DFT results

With r2SCAN+rVV10, we obtain for a freestanding (001)-oriented monoclinic ZrO2 (P21/c) thin film with a thickness of 6 cation layers (2×1 surface cell, unpassivated surfaces, 2 Nd_Zr and 1 V_O per 54 Å² supercell, dopants in the first (outermost) cation layer) (remark: this method missed its lab check; includes a lasting rearrangement of the host; the doped film is only metastable with the dopants in the middle; includes a rearrangement of a face with the dopants in the middle) a ΔE_seg from the slab center, negative if favorable of -0.664 eV per Nd.